At the HSE06, on r2SCAN's cells level, La₄N₂Se₃ [No. 15] shows a slope of the HSE06 band gap with pressure of -15 meV per GPa and a HSE06 gap's slope with the logarithm of the volume of 0.96 eV.
According to HSE06, on r2SCAN+rVV10's cells, RbNaTe [No. 129] has a slope of the HSE06 band gap with pressure of 171 meV per GPa and a HSE06 gap's slope with the logarithm of the volume of -3.17 eV.